1. calcium thiocyanate (Ca(SCN)2) (space group C2/c): HSE06, of the electrons alone, at long wavelengths birefringence 0.319, refractive index 1.827
2. Hg1 Mo3 Se4 Te2 (space group P-6m2): r2SCAN, of the electrons alone, at long wavelengths birefringence 1.310, refractive index 3.738